{"formula": "SiC(111)B [F-43m] on top of cubic GaN(111)A, lattice match 3", "xc": "hybrid DFT (HSE06)", "remark": "not checked against measurements", "valence offset (film less substrate) [eV]": 0.12, "conduction offset (film less substrate) [eV]": -0.68, "measured": "the interface of GaN with SiC: valence band offset = 0.48 eV (in size, (0001) face, type II, capacitance-voltage); the interface of SiC with GaN: conduction band offset = 0.62 eV (in size, on 6H-SiC, type-II)"}
{"formula": "tetragonal BaMoO4(001) on top of orthorhombic Sb2Se3(100)", "xc": "r2SCAN+rVV10 with HSE06 band edges", "valence offset (film less substrate) [eV]": -2.42, "conduction offset (film less substrate) [eV]": 1.76}
{"formula": "rocksaline MgMoN2(10-10) on top of chalcopyrite CuAlTe2(103)", "xc": "r2SCAN+rVV10 with HSE06 band edges", "valence offset (film less substrate) [eV]": 0.36, "conduction offset (film less substrate) [eV]": -0.47}
{"formula": "trigonal GaAsO4(0001) on top of A-type Nd2O3(0001)", "xc": "r2SCAN+rVV10 with HSE06 band edges", "remark": "4f levels left out", "valence offset (film less substrate) [eV]": -1.91, "conduction offset (film less substrate) [eV]": -1.87}
{"formula": "trigonal Se(10-10) on top of trigonal AlPO4(0001)", "xc": "r2SCAN+rVV10 with HSE06 band edges", "valence offset (film less substrate) [eV]": 2.03, "conduction offset (film less substrate) [eV]": -4.24}
{"formula": "orthorhombic GeF2(100) on top of tetragonal Cu2ZnGeS4(001)", "xc": "r2SCAN+rVV10 with HSE06 band edges", "valence offset (film less substrate) [eV]": -2.10, "conduction offset (film less substrate) [eV]": 1.38}
{"formula": "cubic PbSe(100) on top of trigonal CaMg2N2(0001)", "xc": "r2SCAN+rVV10 with HSE06 band edges", "valence offset (film less substrate) [eV]": 0.20}
{"formula": "P-3m1 HfS2(0001) on Pmn21 Cu2HgSiS4(010)", "xc": "r2SCAN+rVV10 with HSE06 band edges", "valence offset (film less substrate) [eV]": -1.06, "conduction offset (film less substrate) [eV]": -0.85}
{"formula": "olivine-type Ca2GeO4(100) on top of trigonal SrMg2As2(10-11)", "xc": "r2SCAN+rVV10 with HSE06 band edges", "valence offset (film less substrate) [eV]": -3.54, "conduction offset (film less substrate) [eV]": 0.06}
{"formula": "P-4m2 InGaP2(100) [zincblende (110)] on I-42d ZnSiAs2(110)", "xc": "hybrid DFT (HSE06)", "remark": "not checked against measurements", "valence offset (film less substrate) [eV]": -0.23, "conduction offset (film less substrate) [eV]": -0.13}
{"formula": "orthorhombic NdGaO3(100) on top of cubic AlP(110)", "xc": "r2SCAN+rVV10 with HSE06 band edges", "remark": "4f levels left out", "valence offset (film less substrate) [eV]": -3.31, "conduction offset (film less substrate) [eV]": 0.10}
{"formula": "hexagonal GaN(11-20) on top of monoclinic BiO2(100)", "xc": "r2SCAN+rVV10 with HSE06 band edges", "valence offset (film less substrate) [eV]": 1.29, "conduction offset (film less substrate) [eV]": 2.18}
{"formula": "tetragonal AgInS2(101) on top of tetragonal MgSiAs2(101), lattice match 2", "xc": "r2SCAN+rVV10 with HSE06 band edges", "remark": "this method missed its lab check", "valence offset (film less substrate) [eV]": 0.02, "conduction offset (film less substrate) [eV]": -0.28}
{"formula": "Pnma CaSc2O4(001) on Ia-3 AgSbF6(100)", "xc": "r2SCAN+rVV10 with HSE06 band edges", "valence offset (film less substrate) [eV]": 2.21, "conduction offset (film less substrate) [eV]": 4.07}
{"formula": "ferroelectric orthorhombic ZrO2(100) on top of SiO2(001) [P4_12_12]", "xc": "r2SCAN+rVV10 with HSE06 band edges", "valence offset (film less substrate) [eV]": 1.64, "conduction offset (film less substrate) [eV]": -0.41}
{"formula": "cubic ZrO2(110) on top of cubic K2O(110)", "xc": "r2SCAN+rVV10 with HSE06 band edges", "valence offset (film less substrate) [eV]": -1.05, "conduction offset (film less substrate) [eV]": 0.73}